formula  space group  case  method  result
Fr2BaCl4  I4/mmm  -  r2SCAN  lowest ω_opt(Γ) (< 0 if imaginary) -32.04 cm-1
ordered Cs0.25K0.75H  I4/mmm, #139  under an applied pressure of 3 GPa  r2SCAN  volume 21.5 Å^3/atom